Simulation summary

Formula	Case	Functional	Remark	Core-level V 2p3/2 binding-energy shift (relative to V bonded to 4 O in gaseous VO(OiPr)3) [eV]
α-cristobalite SiO$_{2}$(101) slab with single (Q3) silanols at a coverage of 4.9 nm⁻²	V atom (in C3H8O3V; bonded to 3 O, and to O of the surface) of the adsorbed product of the step O-VO(OiPr)2* + H2O → O-VO(OH)(OiPr)* + iPrOH (earlier: VO(OiPr)3 binds at O-H and loses OiPr as iPrOH), coverage 0.61 per nm²	HSE06 ΔSCF on r2SCAN+rVV10 geometries	not checked against measurements; the product may have lower forms; less sure, as electrons probably drifted into a level that the hole pulls down; less sure for a transition metal in a compound	0.88